Computed values

crystal, case, functional, remark, mean radius R1 of the first coordination shell of Al [Å], smallest interatomic separation between Al and its nearest neighbors (NN) [Å], max. Al NN distance [Å], shift of Al away from its nominal lattice site [Å], average nearest-neighbor distance of the replaced atom in the undoped crystal [Å]
α-Ga2O3 (R-3c) doped with Al on 1.56% of the Ga sites (6.5×10²⁰ cm⁻³), "periodic array of neutral dopants, at the undoped r2SCAN lattice, site symmetry 3", DFT (r2SCAN), not checked against measurements, 1.934, 1.880, 1.988, 0.06, 1.999